DFT results

[r²SCAN] Ti6C5F (space group C2/m), neutral C vacancy (site 3 of 3), 36-atom cell: D(E) averaged from about 0.4 eV below to about 0.4 eV above EF = 0.321 states/eV per atom
[GGA-PBEsol] Ta2Rh3(010) (space group Fdd2, No. 43), film thickness 6.6 Å: workfunction = 4.6 eV
[r²SCAN] CaNiAl(010) (space group Pbcm, No. 57), film thickness 7.5 Å: workfunction = 2.9 eV
[r²SCAN] Ta4Nb4CN3 (space group P3m1, No. 156), neutral O interstitial defect (O_i), 48-atom supercell, referenced to the pure elements: formation energy = -2.8 eV
[OFR2] Ti2TaW2Mo4 (space group C2/m, No. 12): D(E) averaged from about 0.2 eV below to about 0.2 eV above EF = 0.756 states/eV per atom
[HSE12s] LaY2AlC (space group P4/mmm, No. 123): D(E) averaged from about 0.4 eV below to about 0.4 eV above EF = 0.347 states/eV per atom
[HSE] Li2HgSiSe4 (space group I-42m, No. 121), neutral missing Se atom (v_Se), 32-atom supercell, referenced to the pure elements (remark: doubtful: it includes the strain energy of another functional's geometry): formation energy = 2.6 eV
[r²SCAN] AuAl (space group Cmcm, No. 63), In dopant on an Al site (In_Al), on 1 of 12 sublattice sites: substitution energy E_sub = 0.5 eV
[rMS-RPBEl] La3Ru2Sn7 (space group P2/m, No. 10), neutral La self-interstitial (La_i), 24-atom supercell, referenced to the pure elements (remark: doubtful: it includes the strain energy of another functional's geometry): formation energy = 2.7 eV
[GGA-PBEsol] MgV4O8 (space group Pm, No. 6), neutral antisite Mg on the vanadium sublattice (Mg_V) (site 4 of 4), 26-atom supercell, referenced to the pure elements: formation energy = -1.1 eV
[SCAN+rVV10] Hf6ZrCN6 (space group Cm): D(E) averaged from about 0.4 eV below to about 0.4 eV above EF = 0.265 states/eV per atom
[HSE06+D3(BJ)] CdSnZn2O4 (space group Pm, No. 6), neutral antisite Cd on the Zn sublattice (Cd_Zn) (site 2 of 2), calculated in a cell of 32 atoms (remark: doubtful: a label or description may not fit the structure that was computed): calculated largest Eg near the Fermi energy = 1.206 eV, calculated energy gap between occupied and unoccupied states = 1.206 eV